La<sub>2</sub>CoPtC (No. 123), lattice parameters set to La<sub>2</sub>CoAuC values
functional: HSE
theoretical energy band gap: 0.00 eV

Hf<sub>3</sub>Pt (No. 63)
functional: N12
V/N: 20.0 Å³ per atom

VFeGa (No. 107)
functional: GGA-PBEsol
theoretical energy band gap: 0.00 eV

Ru<sub>3</sub>Te<sub>2</sub> (No. 155)
functional: r²SCAN
crystal density: 9.456 g/cc
avg. NN distance r<sub>NN</sub>: 2.596 angstrom
lattice parameter along the a axis: 6.640 angstrom
c lattice constant: 7.705 angstrom
mean bond length between the Ru site and its 8 nearest neighbours: 2.716 angstrom

Ba<sub>2</sub>ZrPbO<sub>6</sub> (No. 123)
functional: LDA
remark: doubtful
harmonic mean of the directional hole effective masses: 0.870 m₀

CsS<sub>3</sub>Br (No. 160)
functional: GGA-PBEsol
theoretical lowest direct bandgap: 1.405 eV

MnAl<sub>4</sub> (No. 87)
functional: HSE12s
theoretical energy band gap: 0.00 eV

La<sub>2</sub>Cu<sub>2</sub>Se<sub>5</sub> (No. 84)
functional: HSE
theoretical energy band gap: 0.00 eV